First-principles data

Calculations on a Zn atom (with a share of the trapped electrons; neighbours O at 1.91, 1.99 and 2.10 Å; nearest metal Zn at 2.42 Å; 1.83 Å from the defect) at an O vacancy (charge 0; the missing O was bonded to 1 In and 3 Zn; nearest metals Zn at 1.5 Å, Zn at 1.7 Å, Zn at 1.8 Å, In at 2.3 Å and Zn at 3.3 Å) in amorphous oxide with a metal composition of In:Ga:Zn = 1:1:4 with LAK ΔSCF on r2SCAN geometries (remark: not checked against measurements; a learned potential made the glass) yield a Zn 2p core-level binding energy shift relative to the Zn average in the defect-free film of 0.15 eV. With ωB97M-V//ωB97X-D3(BJ), we obtain for gaseous Ru(allyl)(CO)3 (name: (allyl)tricarbonylruthenium) a ground-state spin multiplicity (2S + 1) of 2. Calculations on TiBr3* on γ-TiAl(110) with Al termination with detailed balance with unit sticking on RPBE//rev-vdW-DF2 (remark: the same calculation in rev-vdW-DF2 missed its lab check on binding energies; may include the slab's own magnetism) yield a log10 k_des (s⁻¹) at 200 °C of -0.6, a log10 k_des (s⁻¹) at 300 °C of 2.5 and a log10 k_des (s⁻¹) at 400 °C of 4.7. Calculations on an O atom (bonded to 3 In and 1 Zn; 2.77 Å from the defect) at interstitial H (charge +1; as a hydroxyl; nearest metals In at 2.6 Å, In at 2.8 Å, In at 2.8 Å, In at 3.0 Å and Ga at 3.1 Å) in amorphous oxide with a metal composition of In:Ga:Zn = 2:1:1 with r2SCAN (remark: such values missed their lab check; a learned potential made the glass) yield a ¹⁷O C_Q of 3.82 MHz and an EFG tensor asymmetry of 0.32. With RPBE//r2SCAN+rVV10, we obtain for the etch step (*N)2(*NH)Si(OH) + HF(g) → (*N)2SiF(OH)···*NH2 (HF adding across the Si-N back bond (to *NH)) on β-Si3N4(0001) (NH2: 6.0 nm⁻², NH: 6.0 nm⁻²) (1.50 nm² supercell) (remark: not checked against measurements) a reactant adsorption energy (negative if bound) of -0.44 eV and a ΔE_rxn from isolated reactants to product of 0.99 eV. Calculations on gaseous AlHMeCl (name: chlorohydrido(methyl)aluminium) with r2SCAN-D4//ωB97X-D3(BJ) (remark: not checked against measurements) yield an electron affinity E(optimized neutral) − E(optimized anion) of 0.59 eV and a vertical detachment energy of the anion of 1.47 eV. With r2SCAN, we obtain for GaN (wurtzite), Lu content 16.7% of cation sites ((0001)-oriented film at +2% biaxial strain, single Ga40Lu8N48 special quasirandom structure, monodomain) (remark: the same calculation in r2SCAN+rVV10 missed its lab check) a d33,eff of a clamped film along the film normal of 6.29 pm/V. Calculations on In2O3 in the Ia-3 structure with 3.12% substitution of In by Sn (9.5×10²⁰ cm⁻³) (neutral dopants periodically arranged on sites of symmetry -3 with 6-fold oxygen coordination, undoped lattice constants from r2SCAN, SOC omitted) with HSE06 on r2SCAN geometries (remark: not checked against measurements; another form is close in energy, and other methods may prefer it) yield an impurity scattering potential for electrons (rms matrix element times cell volume) at q = 0.62 Å⁻¹ and 1.21 eV from the conduction band edge of 56 eV Å³. With HISS, we obtain for O vacancy in amorphous Ga–Zn–O with a cation ratio Ga:Zn of 2:1 (averaged over sites) (remark: a learned potential made the glass; not checked against measurements) a transition level (+2/0) below E_c of 0.82 eV, an E_CBM − ε(+2/0), with any energy-lowering hop made in each charge state of 0.68 eV and a depth of the +2/0 charge-transition level below the conduction-band minimum, same site for both charge states of 0.89 eV. Calculations on the reaction O-H* + Ru(tmm)(CO)3 → O-Ru(CO)3(tmm·H)* (Ru(tmm)(CO)3 = tricarbonyl(trimethylenemethane)ruthenium) at a full inhibitor layer of butylphosphonic acid (bound by BuPO3H2 + OH* → PC4H10O3* + H2O; 3.4 per nm²) on amorphous TiO2 surface bearing 4.1 OH groups per nm² (1.46 nm² surface unit cell) with HSE06-D3(BJ)//r2SCAN+rVV10 (remark: not checked against measurements; from a constrained structure, not a true saddle; one patch of a glass that a learned potential made) yield a ΔE‡ relative to the separated reactants of 5.24 eV, an energy barrier with respect to the adsorbed state of 5.99 eV and an increase in TS energy caused by the inhibitor, relative to the uninhibited surface, each at its best site of 5.02 eV. Calculations on a near-interface Si dangling bond with one Ge and two Si back-bonds at SiO2-covered Si0.5Ge0.5(001) strained to Si (0.8 Å into the Si0.5Ge0.5 from interface 2, total charge 0, reaction: Si• + H2 → Si-H + H) with HISS (remark: one path at one site in one model; the released atom ends up bonded, not free; the same calculation in HSE06 missed its lab check) yield a forward activation energy of 1.14 eV. With ωB97X-D3(BJ), we obtain for gaseous CF3NO⁻ (doublet, anion of: trifluoronitrosomethane) a zero-point vibrational energy of 0.534 eV, a harmonic wavenumber of the lowest-frequency vibration of 122 cm⁻¹ and a highest ν_harm of 1334 cm⁻¹.